First-principles data

## orthorhombic copper germanium selenide, +1% (001) biaxial strain
AM05 results
density of states within about 0.2 eV of the Fermi energy: 0.157 states/eV per atom

## MgS2O6 (R3, #146)
PBEsol+D3(BJ) results
formation energy per atom: -1.72 eV per atom

## CuIn4 (Pm-3m, #221)
PET-OMat-S (machine-learned potential) results
remark: without LO-TO splitting
maximum zone-center phonon frequency (no LO-TO splitting): 225 1/cm

## ScGa2AlSb4 (C2/m, #12)
MACE-MPA-0 (machine-learned potential) results
remark: without LO-TO splitting
maximum zone-center phonon frequency (no LO-TO splitting): 194 1/cm

## Pb3HgSn2Te6 (Amm2)
hybrid DFT (HSE06) results
average volume per atom: 32.9 Å³/atom

## Ti3TaAl2C2 (P3m1)
DFT (PBEsol) results
remark: without LO-TO splitting
maximum zone-center phonon frequency (no LO-TO splitting): 683 1/cm

## In2Ga3AlN6 (P3m1, #156)
DFT (PBEsol) results
remark: doubtful
relative permittivity εr (electronic contribution, averaged over directions): 6.705
average κL at room temperature: 71.69 W m-1 K-1
in-plane (⊥ c) lattice thermal conductivity at room temperature: 87.29 W m-1 K-1
κL along the c axis at room temperature: 40.48 W m-1 K-1
directionally averaged lattice thermal conductivity at room temperature without isotope scattering: 76.50 W m-1 K-1
isotropically averaged refractive index n(λ → ∞): 2.589

## Mg3SSe2 (Immm)
MVS results
computed Eg (direct): 3.156 eV